First-principles data

| Compound | Symmetry | Functional | Remark | Result |
|---|---|---|---|---|
| Ca2STe | R3m | DFT-r2SCAN | - | density ρ 2.676 g/cm³; mean distance to the closest neighbouring atom 2.814 Å; cell parameter a 4.677 Å; cell length c 23.57 Å; mean Ca-site bond distance (CN = 4) 2.900 Å |
| monoclinic Ba2 Li2 S2 Se3 Zr1 | #12 | DFT-r2SCAN | - | density ρ 4.453 g/cm³; mean distance to the closest neighbouring atom 2.645 Å; cell parameter a 14.02 Å; b-axis lattice constant 4.105 Å; cell length c 10.09 Å; conventional unit cell angle β 119.0 deg |
| Co4Al3Si | P4/mmm | DFT-PBEsol | - | density ρ 6.481 g/cm³; mean distance to the closest neighbouring atom 2.405 Å; cell parameter a 2.794 Å; cell length c 11.31 Å; mean Si-site bond distance (CN = 8) 2.362 Å |
| Ti2CoS3 | P6322 | DFT-r2SCAN | not the ground state | density ρ 4.500 g/cm³; mean distance to the closest neighbouring atom 2.489 Å; cell parameter a 5.998 Å; cell length c 5.941 Å; average distance d_avg from Ti to the 6 nearest atoms 2.493 Å; average distance d_avg from Co to the 6 nearest atoms 2.487 Å |